First-principles data

The bound S–vacancy pair, with the vacancy on the Al site, in tetragonal copper dialuminide (I4/mcm, No. 140) (S adjacent to 4 Al and 2 Cu) was studied in DFT (r2SCAN), where its shortest S-Al distance equals 2.35 Å, its shortest S-Cu distance equals 2.54 Å and its distance of S from the nearest ideal Al site (a vacated one) equals 1.15 Å.

Within DFT (r2SCAN), sulfur on the Sc sublattice at the Σ5 (310)[001] symmetric tilt grain boundary in L1₂-ordered Al₃Sc (solute concentration per unit boundary area: 0.95 nm⁻²) is found to have a shortest S-Al distance of 2.37 Å, a shortest S-Sc distance of 2.58 Å and an expansion normal to the boundary, relative to the clean one of 0.06 Å.